{"compound": "dimer-reconstructed Ge(100)-(2×1) surface with each dimer atom capped by one H", "system": "etch step (*Ge)2GeF2 + F(g) → (*Ge)GeF3 + *Ge• (F• breaking the Ge-Ge back bond; once the site has reacted with 1 HF), 1.28 nm² slab cell", "method": "RPBE//r2SCAN+rVV10", "remark": "r2SCAN+rVV10 missed its lab check on barriers; a barrierless path may exist; its electronic state is in doubt; semilocal DFT tends to lower or remove radicals' barriers; the saddle covers only part of the step; the saddle may be that of another motion", "activation barrier (from the start of the path) [eV]": 0.14, "transition-state energy (relative to the separated reactants) [eV]": -2.69, "reverse barrier (from an intermediate) [eV]": 0.51}
{"compound": "diamond(100)-(2×1):H, one H on each dimer atom", "system": "etch step H(g) → H (on its neighbour C), with the surface's C-C parted (the first reaction of H• near the C-C back bond of (*C)2(*CH)CH), 1.01 nm² slab cell", "method": "HSE06-D3(BJ)//r2SCAN+rVV10", "remark": "this method missed its lab check on barriers; another bond may react more easily; semilocal DFT tends to lower or remove radicals' barriers", "activation barrier (from the adsorbed state) [eV]": 1.59, "transition-state energy (relative to the separated reactants) [eV]": 1.58, "reverse barrier [eV]": 0.84, "overall barrier (largest rise from any state to a later one) [eV]": 1.59}
{"compound": "densified vitreous SiO2", "system": "reaction Si-O + NH3 → Si-NH2 + H-O of one molecule with one Si-O bond, for one 1.63 Å Si–O bond selected for low product energy, attacked Si coordinated by 4 O, leaving O by 2 Si, Si–O–Si angle 138°", "method": "r2SCAN+rVV10", "remark": "barely checked against measurements; the glass is a bond-switching model; other bonds change too; probably about 0.2 eV too low, to judge by coupled cluster on molecules; includes the molecule's move from another atom, where it may react more easily", "activation barrier (from the molecule's lowest state beside the bond) [eV]": 0.83}
{"compound": "bare α-Al2O3(0001)", "system": "reaction Ti(OiPr)4 → Ti(OiPr)3* + OiPr* (dissociative adsorption), 1.37 nm² cell", "method": "r2SCAN+rVV10", "remark": "this method missed its lab check on barriers; no saddle was found; the barrier from the intact adsorbed state is unknown", "activation barrier (from the start of the path) [eV]": 0.00}
{"compound": "LaF3(0001)", "system": "ligand transfer F* + AlCl(CH3)2 → Cl* + AlF(CH3)2, which hands Cl to a top La atom (originally bonded to 9 F; already with 1 Cl in place of as many F), 1.33 nm² cell", "method": "RPBE//r2SCAN+rVV10", "remark": "r2SCAN+rVV10 missed its lab check on barriers; a higher saddle may lie on the way; a lower path may exist; other bonds change too; the products lie above the transition state; the saddle covers only part of the step; the saddle may be that of another motion", "activation barrier (from the adsorbed state) [eV]": 0.19, "transition-state energy (relative to the separated reactants) [eV]": -0.43}
{"compound": "amorphous-phase Zn2SiO4", "system": "reaction Si-O + NH3 → Si-NH2 + H-O of one molecule with one Si-O bond, single site chosen for a low-energy product: bond length 1.65 Å, Si under attack bound to 4 O, departing O bound to 1 Si and 2 Zn with angles of 119° and 123° to that bond", "method": "r2SCAN+rVV10", "remark": "barely checked against measurements; a learned potential made the glass; other bonds change too; probably about 0.2 eV too low, to judge by coupled cluster on molecules; the search is unsure in glasses with a metal; includes the molecule's move from another atom, where it may react more easily", "activation barrier (from the molecule's lowest state beside the bond) [eV]": 0.35}
{"compound": "AlN(10-10), with one NH2 on each top Al and one H on each top N", "system": "reaction N-H* + Si2Cl6 → N-Si(SiCl3)Cl2* + HCl (first ligand exchange; SiCl3 = trichlorosilyl), 0.93 nm² cell", "method": "rev-vdW-DF2//r2SCAN+rVV10", "remark": "r2SCAN+rVV10 missed its lab check on barriers; the saddle may be that of another motion", "activation barrier (from the adsorbed state) [eV]": 0.39, "transition-state energy (relative to the separated reactants) [eV]": -0.91, "reverse barrier (from the adsorbed products) [eV]": 0.84, "overall barrier (largest rise from any state to a later one, desorption included) [eV]": 1.46}
{"compound": "4H-SiC(0001):H", "system": "reaction SiH4(g) + H* → SiH3* + H2(g) (exchange with a surface group; the molecule's Si atom gives one of its own H atoms to the leaving group, and takes the surface's) at a surface Si atom, in-plane supercell area 0.98 nm²", "method": "rev-vdW-DF2//r2SCAN+rVV10", "remark": "not checked against measurements", "activation barrier (from the adsorbed state) [eV]": 2.25, "transition-state energy (relative to the separated reactants) [eV]": 2.11, "overall barrier (largest rise from any state to a later one, desorption included) [eV]": 2.25}
{"compound": "fluorinated monoclinic HfO2(-111), with 18.3 F per nm²", "system": "ligand transfer F* + AlCl2(CH3) → Cl* + AlFCl(CH3), which hands Cl to a top Hf atom (originally bonded to 5 F and 3 O), 1.31 nm² cell", "method": "HSE06-D3(BJ)//r2SCAN+rVV10", "remark": "r2SCAN+rVV10 missed its lab check on barriers; a higher saddle may lie on the way; a lower path may exist; other bonds change too; the barrier may be largely the molecule's release from another site; the starting site has a lower form; the surface is metastable, as it has a lower form", "activation barrier (from the adsorbed state) [eV]": 1.58, "transition-state energy (relative to the separated reactants) [eV]": 0.03, "reverse barrier (from an intermediate) [eV]": 0.19}
{"compound": "Si(111) surface with each topmost Si atom bonded to one H atom", "system": "etch step (*Si)3Si(OCH3) + HCl(g) → (*Si)2SiCl(OCH3) + *SiH (HCl breaking the Si-Si back bond), A_cell = 1.15 nm²", "method": "RPBE//r2SCAN+rVV10", "remark": "r2SCAN+rVV10 missed its lab check on barriers", "activation barrier (from the adsorbed state) [eV]": 2.01, "transition-state energy (relative to the separated reactants) [eV]": 1.97, "reverse barrier [eV]": 1.45}
{"compound": "β-Si3N4(0001) with 6.0 NH2 and 6.0 NH per nm²", "system": "reaction N-H* + VCl4 → N-VCl3* + HCl (first ligand exchange), 1.50 nm² cell", "method": "HSE06-D3(BJ)//r2SCAN+rVV10", "remark": "r2SCAN+rVV10 missed its lab check on barriers; a lower path may exist", "activation barrier (from the adsorbed state) [eV]": 1.03, "transition-state energy (relative to the separated reactants) [eV]": -0.13, "overall barrier (largest rise from any state to a later one, desorption included) [eV]": 1.03}
{"compound": "MgF2(110)", "system": "ligand transfer F* + SnCl4 → Cl* + SnFCl3, which hands Cl to a top Mg atom (originally bonded to 5 F), 1.58 nm² cell", "method": "ωB97M-V//r2SCAN+rVV10", "remark": "r2SCAN+rVV10 missed its lab check on barriers; a higher saddle may lie on the way; a lower path may exist; the saddle may be that of another motion", "activation barrier (from the adsorbed state) [eV]": 0.65, "transition-state energy (relative to the separated reactants) [eV]": -0.64, "reverse barrier (from the adsorbed products) [eV]": 0.28}
{"compound": "Cl-terminated Si0.5Ge0.5(100)-(2×1) surface with one Cl per dimer atom", "system": "etch step Cl(g) → Cl (on its neighbour Si), with none of the surface's bonds parted (the first reaction of Cl• near the Si-Si back bond of (*GeCl)(*Si)2SiCl), near the site: one Si atom starts bonded to Si at 2.35, Ge at 2.38, Ge at 2.40, Ge at 2.40 Å, 1.22 nm² cell", "method": "RPBE//r2SCAN+rVV10", "remark": "r2SCAN+rVV10 missed its lab check on barriers; another bond may react more easily; its electronic state is in doubt; one random arrangement of the alloy; semilocal DFT tends to lower or remove radicals' barriers; the etchant has already bound at the start; the saddle may be that of another motion", "activation barrier (from the start of the path) [eV]": -0.01}
{"compound": "otherwise adsorbate-free GaAs(110) surface", "system": "reaction CH3* → CH2* + H* (decomposition of an adsorbed fragment; the group's H moves to a surface Ga atom that is two bonds from its site, and its C atom bonds to a surface As atom that is bonded to its site) at two bonded surface atoms (Ga-CH3 and As-H), in-plane supercell area 1.35 nm²", "method": "HSE06-D3(BJ)//r2SCAN+rVV10", "remark": "r2SCAN+rVV10 missed its lab check on barriers", "activation barrier [eV]": 3.40, "reverse barrier [eV]": 2.09}
{"compound": "amorphous SrTiO3", "system": "reaction Sr-O + H2 → Sr-H + H-O of one molecule with one Sr-O bond, at the bond with the lowest transition state found", "method": "PBE0-D3(BJ) on r2SCAN+rVV10 geometries", "remark": "barely checked against measurements; a learned potential made the glass; probably about 0.2 eV too low, to judge by coupled cluster on molecules; the search is unsure in glasses with a metal; reducing the cations instead may be far more favourable; the attacked bond doesn't fully break; includes the molecule's move from another atom, where it may react more easily", "activation barrier (from the molecule's lowest state beside the bond) [eV]": 0.22}
{"compound": "amorphous-phase La2Si2O7", "system": "reaction Si-O + H2 → Si-H + H-O of one molecule with one Si-O bond, at a representative 1.61 Å Si–O bond, with the attacked Si coordinated by 4 O, and the leaving O by 1 Si and 2 La at 95° and 139° to that bond", "method": "PBE0-D3(BJ) on r2SCAN+rVV10 geometries", "remark": "barely checked against measurements; a learned potential made the glass; other bonds change too; probably about 0.2 eV too low, to judge by coupled cluster on molecules; the search is unsure in glasses with a metal; includes the molecule's move from another atom, where it may react more easily; the attacked bond doesn't fully break", "activation barrier (from the molecule's lowest state beside the bond) [eV]": 2.22}
{"compound": "bare (110) facet of InAs", "system": "etch step (*As)(*Br)InBr2 → the surface without it + InBr3(g) (InBr3 leaving; once the site has reacted with 3 Br2), 1.57 nm² slab cell", "method": "RPBE//r2SCAN+rVV10", "remark": "not checked against measurements; a lower path may exist; no saddle was found", "activation barrier [eV]": 0.32}